We ran r2SCAN+rVV10 on TmDyCs₂Se₄ (P2/m, No. 10) and found that its cesium 5p occupation number per atom is 6.0, its occupied Cs 5p band center relative to the valence band maximum is -8.39 eV, its dysprosium 5d occupation number per atom is 1.8, its thulium 5d occupation number per atom is 1.8, its selenium 4p occupation number per atom is 4.9 and its occupied Se 4p band center relative to the valence band maximum is -1.56 eV.

We ran r2SCAN meta-GGA on Pt₂RuPa (P4/mmm, No. 123) and found that its platinum 5d occupation number per atom is 8.8 and its occupied Pt 5d band center relative to the Fermi level is -3.80 eV.

We ran r2SCAN meta-GGA on AlPtY (P2₁/m, No. 11) and found that its yttrium 4d occupation number per atom is 2.0, its occupied Y 4d band center relative to the Fermi level is -2.71 eV, its platinum 5d occupation number per atom is 9.0, its occupied Pt 5d band center relative to the Fermi level is -3.91 eV, its aluminum 3p occupation number per atom is 2.3 and its occupied Al 3p band center relative to the Fermi level is -3.12 eV.

We ran r2SCAN meta-GGA on La3OS3 (Pnma) and found that its lanthanum 5d occupation number per atom is 1.5, its occupied La 5d band center relative to the valence band maximum is -4.06 eV, its lanthanum 4f occupation number per atom is 0.2, its occupied La 4f band center relative to the valence band maximum is -3.52 eV, its oxygen 2p occupation number per atom is 4.7 and its occupied O 2p band center relative to the valence band maximum is -4.71 eV.

When ZnNi₈P₂ (P1̄, No. 2) is calculated with r2SCAN meta-GGA, the nickel 3d occupation number per atom is 8.9, the occupied Ni 3d band center relative to the Fermi level is -2.01 eV, the zinc 3d occupation number per atom is 10, the occupied Zn 3d band center relative to the Fermi level is -7.18 eV, the phosphorus 3p occupation number per atom is 3.8 and the occupied P 3p band center relative to the Fermi level is -5.89 eV.

We ran r2SCAN meta-GGA on PdSc (Pnma, No. 62) and found that its scandium 3d occupation number per atom is 1.7, its occupied Sc 3d band center relative to the Fermi level is -2.19 eV, its palladium 4d occupation number per atom is 9.3 and its occupied Pd 4d band center relative to the Fermi level is -3.67 eV.

When ScZrAu2Zn2 (P-3m1) is calculated with r2SCAN meta-GGA, the zinc 3d occupation number per atom is 9.9 and the occupied Zn 3d band center relative to the Fermi level is -7.45 eV.

When Sn₂Ti₆S (P6̄2m, No. 189) is calculated with r2SCAN meta-GGA, the titanium 3d occupation number per atom is 3.0, the occupied Ti 3d band center relative to the Fermi level is -1.42 eV, the tin 5s occupation number per atom is 1.4, the occupied Sn 5s band center relative to the Fermi level is -8.14 eV, the tin 5p occupation number per atom is 3.2 and the occupied Sn 5p band center relative to the Fermi level is -3.00 eV.

When CdSrSi (P6₃/mmc, No. 194) is calculated with r2SCAN meta-GGA, the cadmium 4d occupation number per atom is 9.9, the occupied Cd 4d band center relative to the Fermi level is -9.69 eV, the silicon 3p occupation number per atom is 4.2 and the occupied Si 3p band center relative to the Fermi level is -2.21 eV.

We ran r2SCAN meta-GGA on In₂Pd₄ZrHf (P6̄m2, No. 187) and found that its hafnium 5d occupation number per atom is 2.7, its occupied Hf 5d band center relative to the Fermi level is -2.48 eV, its zirconium 4d occupation number per atom is 2.8, its occupied Zr 4d band center relative to the Fermi level is -2.26 eV, its palladium 4d occupation number per atom is 9.2 and its occupied Pd 4d band center relative to the Fermi level is -3.54 eV.

We ran r2SCAN+rVV10 on RbSH (R3m) and found that its rubidium 4p occupation number per atom is 6.0, its occupied Rb 4p band center relative to the valence band maximum is -9.78 eV, its hydrogen 1s occupation number per atom is 0.6, its occupied H 1s band center relative to the valence band maximum is -5.37 eV, its sulfur 3p occupation number per atom is 5.0 and its occupied S 3p band center relative to the valence band maximum is -1.16 eV.

We ran r2SCAN meta-GGA on Au₂CuCa₂ (Immm, No. 71) and found that its copper 3d occupation number per atom is 9.8, its occupied Cu 3d band center relative to the Fermi level is -2.53 eV, its gold 5d occupation number per atom is 9.8 and its occupied Au 5d band center relative to the Fermi level is -4.95 eV.